Task: estimate the HSE06 hybrid DFT result for the chlorine–tantalum complex (Cl_O–Ta_Zr) in m-ZrO2 (charge 0, spin 1, on the O site with 3 Zr at a mean 2.09 Å, about C1 symmetry, nucleus: Zr with 6 O at 2.03 to 2.26 Å and 1 Cl at 2.61 Å, 3.63 Å from the atom with the most spin) (remark: hardly checked against measurements for such a metal; the isotropic part is numerically unsure by about 3 MHz; the isotropic part lacks core polarization).
Answer: ⁹¹Zr isotropic hyperfine coupling constant -4.94 MHz

Q: What does ωB97M(2) with measured sublimation enthalpies and rev-vdW-DF2's formation energy of the solid give for the reaction Ni(EtCp)2(g) + 3 Al(N(CH3)2)3(g) → NiAl3(s) + 23/2 C2H2(g) + 9 HCN(g) + 20 H2(g) (remark: the same calculation in ωB97M-V missed its lab check)?
A: The heat of reaction at 298 K (ΔH) is 42.77 eV.

Q: What does r²SCAN on HSE06 geometries give for a rhenium substitutional on gallium in ZnGaInO4 [P2/m, monoclinic] (Ga and Zn ordered in rows, charge +1, spin 3/2, about C1 symmetry, nucleus: Ga with 4 O at 1.88 to 1.92 Å, 3.18 Å from the atom with the most spin) (remark: the isotropic part lacks core polarization; in a test radical the isotropic part was over 25% off the all-electron value)?
A: The A_iso(⁶⁹Ga) is 63.7 MHz and the ⁶⁹Ga anisotropic hyperfine parameter b (A∥ = a + 2b) is 1.69 MHz.

Task: estimate the PBEsol on r²SCAN geometries result for silicon vacancy (V_Si) diffusion in TiSi [Pnma, orthorhombic] (self-diffusion, b < c < a, rich-limit chemical potentials set by the elements or zero vacancy formation energy, without competing phases) (remark: the same calculation in r2SCAN missed its lab check; diffusion in real samples may be far faster).
Answer: activation energy of diffusion with equilibrium vacancies, Ti-rich 4.09 eV and activation energy of diffusion with equilibrium vacancies, Si-rich 5.80 eV

Task: estimate the r2SCAN meta-GGA result for a cobalt substitutional on indium in bixbyite In2O3 [Ia-3, cubic] (In sublattice position coordinated by 6 O atoms, mean separation 2.18 Å, total spin magnetization 1 μB (charge state +1), 2 μB (charge state 0), metastable state of the 0 defect) (remark: a lower electronic state was found; the host also self-traps holes; such barriers missed their lab check, and real ones can be far lower).
Answer: Marcus-theory energy barrier to hole capture, initial charge 0 0.02 eV

Q: What does r2SCAN meta-GGA give for an O atom (bonded to 3 In and 1 Zn; 1.86 Å from the defect) at an O vacancy (charge +2; the missing O was bonded to 2 In and 2 Zn; nearest metals In at 2.1 Å, Zn at 2.4 Å, In at 2.6 Å, Zn at 2.8 Å and Zn at 2.8 Å) in amorphous indium gallium zinc oxide with an atomic ratio of In:Ga:Zn = 5:1:3 (remark: such values missed their lab check; a learned potential made the glass; includes a lasting rearrangement of the glass)?
A: The C_Q (e²qQ/h) of ¹⁷O is 2.61 MHz and the asymmetry parameter of the nuclear quadrupole interaction is 0.85.

Q: What does RPBE on r²SCAN geometries give for a platinum substitutional on molybdenum in AlMo3 [Pm-3n, cubic] (chemical-potential range limited by precipitation of the pure elements or by vacancies forming spontaneously, without other compounds as competing phases) (remark: not checked against measurements)?
A: The dissolution energy of Pt from bulk Pt (Mo-rich) is 0.29 eV and the dissolution energy of Pt from bulk Pt (Al-rich) is -0.01 eV.

Task: estimate the transition-state theory with Eckart tunneling on ωB97M-V//ωB97X-D3(BJ) result for the gas-phase abstraction by NH2 from Sc(N(CH3)2)3, giving Sc(CH3NCH2)(N(CH3)2)2 + NH3 (remark: not checked against measurements; in ωB97M-V at 300 °C it's limited by collisions, so only an upper bound; overstated, as the saddle lies below the reactants).
Answer: log₁₀[k∞(100 °C)/(cm³ molec⁻¹ s⁻¹)] -9.2, log₁₀[k∞(200 °C)/(cm³ molec⁻¹ s⁻¹)] -9.2, log₁₀[k∞(300 °C)/(cm³ molec⁻¹ s⁻¹)] -9.1 and log₁₀[k∞(400 °C)/(cm³ molec⁻¹ s⁻¹)] -9.1

Q: What does r2SCAN meta-GGA give for a pair of substitutional Al and P atoms on the Ru sublattice of Ru [P63/mmc, hexagonal] (2.90 Å pair in a 96-site cell, parent sites 2.65 Å apart, 2 host atoms common to both first shells)?
A: The closest P-Ru contact is 2.51 Å and the offset Δr(P) from the lattice site is 0.25 Å.

Q: What does PBEsol on rescaled r²SCAN geometries give for a freestanding [100]-oriented nanowire, 0.59 nm in diameter, of ZrSi2 [Cmcm, orthorhombic] (6-atom Zr2Si4 repeat unit)?
A: The max. site magnetic moment is 0.09 Bohr magnetons, the lowest site magnetic moment (largest moment taken as positive) is 0.01 Bohr magnetons and the net total of the atom-resolved magnetic moments (6-atom cell) is 0.26 Bohr magnetons.

Task: estimate the r2SCAN meta-GGA result for an In atom (bonded to 5 O; to 6 O without the defect; 1.97 Å from the defect) at an O vacancy (charge +2; the missing O was bonded to 1 In and 2 Ga; nearest metals In at 2.0 Å, Ga at 2.3 Å, Ga at 2.5 Å, Ga at 3.5 Å and Ga at 3.7 Å) in amorphous indium gallium zinc oxide with an atomic ratio of In:Ga:Zn = 2:3:1 (remark: such values missed their lab check, which had only other elements; a learned potential made the glass; includes a lasting rearrangement of the glass).
Answer: ¹¹⁵In nuclear quadrupole coupling constant (C_Q) 161 MHz and asymmetry parameter of the nuclear quadrupole interaction 0.54

Q: What does r2SCAN meta-GGA give for the beryllium–carbon complex (Be_Ga–C_O) in monoclinic Ga2O3 (charge +1, at a 4-fold site of Ga, 4-fold site of Ga and a 3-fold site of O, C1 symmetry, local vibrational mode: the 2nd highest of 3, shared by the defect's Be and C) (remark: its lab check passed, but had no case like this)?
A: The harmonic vibrational wavenumber is 1084 cm-1, the harmonic LVM frequency (defect carbon as ¹³C instead of ¹²C) is 1078 cm-1 and the harmonic vibrational frequency with ¹⁸O substituted for ¹⁶O at an O site 1.51 Å from the defect Be atom is 1076 cm-1.